Calculated properties

diffusion of the pair of substitutional W and a vacancy on Si sites along the (113) twin boundary in C54 TiSi2, in the a<b<c setting by DFT (PBEsol) (remark: not checked against measurements; a lower path may exist) → migration barrier (along [1-10]) 0.89 eV, migration barrier in the easiest direction minus the bulk's -0.19 eV, migration barrier in the easiest direction minus the bulk's, plus the segregation energy -2.98 eV
theta-alumina, pair made of N replacing O and N replacing O, lowest-energy configuration for each charge state by DFT (r2SCAN) (remark: not checked against measurements) → lowest principal value of the elastic dipole (positive if it expands the crystal) (charge +2, Fermi level at the valence band top) -1.4 eV, middle principal value of the elastic dipole (positive if it expands the crystal) (charge +2, Fermi level at the valence band top) 13.0 eV, highest principal value of the elastic dipole (positive if it expands the crystal) (charge +2, Fermi level at the valence band top) 17.5 eV
monoclinic zirconia [P2_1/c], pair made of Nb replacing Zr and Sr replacing Zr, charge 0, spin 1/2, about C1 symmetry, nucleus: Zr with 7 O at 2.04 to 2.32 Å, 3.91 Å from the atom with the most spin by DD-PBE0 on HSE06 geometries (remark: this charge is never the stable one; the sign means little, as η is near 1) → quadrupole coupling eQVzz/h of ⁹¹Zr 24.3 MHz
titanium nitride [Fm-3m], cleavage along a (100) plane doped with C at N sites, areal density of C 2.79 per nm² (1 every 4 planar primitive cells), neutral cell, cut across a 2.12 Å interlayer gap, mixed Ti/N termination on each face by DFT (r2SCAN) → rigid separation energy (at a rigid opening of 2.2 Å) 3.472 J/m², rigid separation energy (rigidly separated, far apart) 3.759 J/m²
*AlH(CH3)F → *Al(CH3)F + *H on the Al/Ru-terminated RuAl(110) facet by rev-vdW-DF2 → Al-H distance in the transition state (breaking bond) 2.51 Å, magnitude of the transition state's imaginary frequency (rigid slab) 418 cm-1, net Bader charge on the adsorbate in the transition state 0.13 e, zero-point correction to the forward barrier -0.06 eV
wurtzite aluminum nitride, pair made of Ca replacing Al and Sc replacing Al, charge 0, spin 1/2, about C1 symmetry, nucleus: Ca with 4 N at 2.18 to 2.23 Å, part of the defect, 2.23 Å from the atom with the most spin by r²SCAN on HSE06 geometries (remark: the isotropic part lacks core polarization) → isotropic ⁴³Ca hyperfine coupling a -5.53 MHz, axial ⁴³Ca hyperfine coupling b (A∥ = a + 2b) -8.32 MHz
pristine β-Ga2O3(010), Cl atom (in Cl2HSi; bonded to Si) of reacted SiHCl3 (split into Cl2HSi (on Ga and O) and Cl (on Ga)), adsorption density 0.73 nm⁻² by r²SCAN ΔSCF on r²SCAN+rVV10 geometries (remark: its lab check passed, but had no case like this; the surface is metastable, as it has a lower form; other products may be lower) → core-level Cl 2p3/2 binding energy (from the vacuum level of the adsorbate-free surface, calibrated to one measured line) 206.41 eV
TaAl3 [I4/mmm], cleavage on the (101) plane, D022 structure, cut between atomic planes 0.87 Å apart, with Al outermost on both sides by DFT (r2SCAN) → density of broken bonds 56.0 per nm², longitudinal elastic stiffness along the plane's normal 279 GPa